Si, zinc-nitrogen pair (Zn_{Si}–N_{Si}), charge 0, spin 1/2, about Cs symmetry, nucleus: Si with 4 Si at 2.36 to 2.38 Å, 3.86 Å from the atom with the most spin, mean of 2 alike by PBEsol on HSE06 geometries (remark: the isotropic part lacks core polarization) → Si-29 contact hyperfine constant -8.99 MHz, b(²⁹Si) (A∥ = a + 2b) -3.53 MHz
β-N₄Si₃ [No. 176], substitutional manganese impurity at the silicon site (Mn_{Si}), charge +1, spin 1, about Cs symmetry, nucleus: Si with 4 N at 1.72 to 1.75 Å, 2.95 Å from the atom with the most spin, mean of 2 alike by DD-PBE0 on HSE06 geometries (remark: the isotropic part lacks core polarization) → Si-29 contact hyperfine constant -7.63 MHz, b(²⁹Si) (A∥ = a + 2b) -1.08 MHz
alpha-quartz O₂Si [No. 154], fluorine-carbon pair (F_{O}–C_{Si}), charge 0, spin 1/2, about C1 symmetry, nucleus: Si with 4 O at 1.61 to 1.64 Å, 2.67 Å from the atom with the most spin by PBEsol on HSE06 geometries (remark: the isotropic part lacks core polarization) → Si-29 contact hyperfine constant -18.2 MHz, b(²⁹Si) (A∥ = a + 2b) -2.19 MHz
4H-CSi, substitutional copper impurity at the silicon site (Cu_{Si}), 4H polytype, charge +1, spin 1, on the hexagonal site of Si, about C1 symmetry, nucleus: Si with 4 C at 1.86 to 1.89 Å, 1.86 Å from the atom with the most spin by PBEsol on HSE06 geometries (remark: rough, as it's sensitive to the k-mesh; the isotropic part lacks core polarization) → Si-29 contact hyperfine constant 5.31 MHz, b(²⁹Si) (A∥ = a + 2b) -0.58 MHz